DFT results

formula; symmetry; method; result
MgGa2Te2Se2; P1, triclinic; r2SCAN with spin-orbit coupling; "Rashba parameter at the conduction band minimum (r2SCAN) 0.28 eV Å; single-axis share of the spin texture at the conduction band minimum in r²SCAN 61 %; overall proportion of CBM spin polarization along one axis from r2SCAN 61 %; valence-band-edge valley splitting calculated with r²SCAN 0.000 meV"
LiNiAsH; P-6m2, hexagonal; r2SCAN meta-GGA; volume per atom 11.3 A^3/atom